First-principles data

Compound & Symmetry & Theory & Lowest optical phonon at the zone centre (negative if imaginary) [cm⁻¹] \\
\hline
ordered Mg$_2$Ir$_2$GaSi$_{0.5}$Ge$_{0.5}$ & I4mm, #107 & PET-OMat-S (machine-learned potential) & 61.98 \\